Computed values

At the r²SCAN level, Sc2TeSe (space group P1, no. 1) shows an energy relative to the R3m ordering with 40% unlike pairs of 61.22 meV/atom. According to PBEsol+D3, MgHg2ZnTe4 (space group R3m, no. 160) (R3m ordered phase, 30% dissimilar pairs) (remark: doubtful: it includes the strain energy of another functional's geometry) has an energy relative to the R3m ordering with 40% unlike pairs of -1.142 meV/atom. At the mBEEF level, NaBiS2 (space group Pm) (remark: doubtful: it includes the strain energy of another functional's geometry) shows an energy relative to the R3m ordering with 40% unlike pairs of 45.66 meV/atom. According to GAM, MgCd2ZnTe4 (space group R3m, no. 160) (R3m ordered phase, 30% dissimilar pairs) (remark: doubtful: it includes the strain energy of another functional's geometry) has an energy relative to the R3m ordering with 40% unlike pairs of 0.497 meV/atom. According to HISS+SOC, InBiSe2 (space group R3m, no. 160) (R3m ordered phase, 55% dissimilar pairs) (remark: doubtful: it includes the strain energy of another functional's geometry) has an energy relative to the R3m ordering with 40% unlike pairs of 11.62 meV/atom. According to HSE06, Ga2AlB2As5 (space group R3m, no. 160) (R3m ordered phase, 20% dissimilar pairs) has an energy relative to the R3m ordering with 40% unlike pairs of 4.886 meV/atom.